Calculated properties

Ga$_{3}$AlPBi$_{3}$ (Cm); PBE; mean distance d$_{avg}$ of the 4 nearest atoms from the Bi site: 2.767 Å
AlGa$_{2}$BiN$_{4}$ (Pm); PBE; mean distance d$_{avg}$ of the 4 nearest atoms from the Bi site: 2.339 Å
InGaAsBi (Cm); PBEsol; mean distance d$_{avg}$ of the 4 nearest atoms from the Bi site: 2.800 Å